First-principles data

formula, symmetry, system, method, shortest Sn–Sn distance [Å]
Sn2Al19Pt28La7, P1, far configuration, r2SCAN, 5.443